Computed values

rhombohedral sodium titanium bromide Na2Ti3Br8 in R3m
functional: r2SCAN+rVV10
ρ_calc: 4.04 g/cm3
energy relative to competing phases: 46 meV per atom
E_coh: 3.67 eV/atom

rhombohedral copper trifluoride in R-3c
functional: r2SCAN meta-GGA
ρ_calc: 4.53 g/cm3
energy relative to competing phases: -160 meV per atom
E_coh: 3.30 eV/atom

cubic Laves phase NdIr2
functional: DFT (PBE)
ρ_calc: 15.43 g/cm3
energy relative to competing phases: -120 meV per atom
electronic DOS g(E_F): 0.47 per eV per atom

orthorhombic magnesium zinc nickel oxide Mg2ZnNi3O6 in Pmmm
functional: r2SCAN meta-GGA
ρ_calc: 5.81 g/cm3
energy relative to competing phases: 18 meV per atom
E_coh: 4.83 eV/atom

tetragonal Co2(AsO4)F in I41/amd
functional: r2SCAN+rVV10
ρ_calc: 4.74 g/cm3
E_coh: 4.68 eV/atom

orthorhombic lutetium manganese carbide Lu3MnC4 in Immm
functional: r2SCAN meta-GGA
ρ_calc: 10.21 g/cm3
energy relative to competing phases: 24 meV per atom
E_coh: 6.27 eV/atom
electronic DOS g(E_F): 0.25 per eV per atom

trigonal mercury dichloride in P-3m1
functional: rev-vdW-DF2
ρ_calc: 5.83 g/cm3
measured: HgCl2 (Pnma): density 5.44 g/cm³ (293 to 298 K)

hexagonal Li7BaCd2 intermetallic in P6/mmm
functional: r2SCAN meta-GGA
ρ_calc: 2.79 g/cm3
energy relative to competing phases: 23 meV per atom
E_coh: 1.64 eV/atom
electronic DOS g(E_F): 0.50 per eV per atom

BiMnO3 in Pna21
functional: r2SCAN meta-GGA
ρ_calc: 8.52 g/cm3
E_coh: 4.48 eV/atom
electronic DOS g(E_F): 0.136 per eV per atom
measured: BiMnO3 (perovskite): density 8.43 g/cm³ (from unit-cell volume)

tetragonal nickel(II) chromite
functional: PBE+U
ρ_calc: 5.04 g/cm3
measured: NiCr2O4 (spinel, Fd-3m): density 5.27 g/cm³

orthorhombic strontium dichloride in Pnma
functional: DFT (PBE)
ρ_calc: 2.82 g/cm3
E_coh: 4.02 eV/atom
measured: SrCl2 (Fm-3m): cohesive energy 302.7 kcal/mol (298 K); SrCl2 (fluorite, Fm-3m): density 3.052 g/cm³ (300 K, X-ray)

tetragonal Mn2OIBr in I4mm
functional: r2SCAN meta-GGA
ρ_calc: 4.60 g/cm3
E_coh: 3.68 eV/atom

tetragonal ThAu2Al2 intermetallic in P4/nmm
functional: r2SCAN meta-GGA
ρ_calc: 11.22 g/cm3
E_coh: 4.77 eV/atom
electronic DOS g(E_F): 0.36 per eV per atom

monoclinic Al2SiO5 in C2/c
functional: DFT (PBE)
ρ_calc: 3.87 g/cm3
energy relative to competing phases: 101 meV per atom
E_coh: 6.19 eV/atom
measured: Al2SiO5 (andalusite, Pnnm): density 3.1 g/cm³

rhombohedral bismuth copper oxide BiCuO3 in R3c
functional: r2SCAN meta-GGA
ρ_calc: 9.09 g/cm3
energy relative to competing phases: 64 meV per atom
E_coh: 3.86 eV/atom

Li2CrF4 in I-4
functional: r2SCAN+U
ρ_calc: 2.75 g/cm3
energy relative to competing phases: 147 meV per atom

hexagonal Mn2PtTe3I2 in P63/mmc
functional: r2SCAN+rVV10
ρ_calc: 6.80 g/cm3
energy relative to competing phases: 25 meV per atom
E_coh: 3.51 eV/atom

triclinic C4H2S4 in P1
functional: r2SCAN+D4
ρ_calc: 1.90 g/cm3

monoclinic thorium titanate in C2/m
functional: r2SCAN meta-GGA
ρ_calc: 6.07 g/cm3
energy relative to competing phases: 0 meV per atom
E_coh: 7.21 eV/atom
measured: density 6.13 g/cm³ (synthetic, calcined hydroxides, X-ray diffraction)

wolframite-type manganese(II) molybdate
functional: r2SCAN+U
ρ_calc: 5.20 g/cm3
energy relative to competing phases: -81 meV per atom
measured: MnMoO4 (C2/m): density 4.05 g/cm³

trigonal AgAu2In2 intermetallic in P-3m1
functional: r2SCAN meta-GGA
ρ_calc: 11.45 g/cm3
energy relative to competing phases: -3 meV per atom
E_coh: 3.12 eV/atom
electronic DOS g(E_F): 0.23 per eV per atom

trigonal LTON in P-3m1
functional: r2SCAN meta-GGA
ρ_calc: 6.28 g/cm3
energy relative to competing phases: 44 meV per atom
E_coh: 6.77 eV/atom

orthorhombic silver zinc iron sulfide Ag3Zn4Fe3S10 in Pmm2
functional: r2SCAN meta-GGA
ρ_calc: 4.37 g/cm3
energy relative to competing phases: 71 meV per atom
E_coh: 3.49 eV/atom
electronic DOS g(E_F): 0.21 per eV per atom

hexagonal potassium cadmium oxide K6CdO4 in P63mc
functional: r2SCAN meta-GGA
ρ_calc: 3.18 g/cm3
E_coh: 2.86 eV/atom

La2MgSi2 in P4/mbm
functional: r2SCAN+rVV10
ρ_calc: 4.71 g/cm3
energy relative to competing phases: -52 meV per atom
E_coh: 4.71 eV/atom
electronic DOS g(E_F): 0.37 per eV per atom

WMnB in P-62m
functional: DFT (PBE)
ρ_calc: 13.09 g/cm3
energy relative to competing phases: -36 meV per atom
E_coh: 6.58 eV/atom
electronic DOS g(E_F): 0.68 per eV per atom

orthorhombic manganese(II) selenite in Pnma
functional: r2SCAN meta-GGA
ρ_calc: 4.91 g/cm3
E_coh: 4.19 eV/atom

monoclinic lead lanthanum nickel oxide PbLa2NiO6 in P21/c
functional: r2SCAN meta-GGA
ρ_calc: 7.84 g/cm3
E_coh: 5.65 eV/atom

Na2GeP2S6 in P312
functional: r2SCAN+rVV10
ρ_calc: 2.52 g/cm3
energy relative to competing phases: 25 meV per atom
E_coh: 3.57 eV/atom

monoclinic Hg3VS2F6 in C2/m
functional: r2SCAN+rVV10
ρ_calc: 6.51 g/cm3
energy relative to competing phases: -20 meV per atom
E_coh: 3.42 eV/atom

cubic magnesium telluride in F-43m
functional: r2SCAN+rVV10
ρ_calc: 3.78 g/cm3
energy relative to competing phases: -492 meV per atom
E_coh: 3.19 eV/atom
measured: MgTe (phase not stated): cohesive energy 2.86 eV per atom (heats of formation); MgTe (wurtzite, P63mc): density 3.85 g/cm³

tetragonal barium manganese copper phosphide BaMnCuP2 in P4/nmm
functional: r2SCAN meta-GGA
ρ_calc: 5.20 g/cm3
energy relative to competing phases: 17 meV per atom
E_coh: 4.03 eV/atom
electronic DOS g(E_F): 0.32 per eV per atom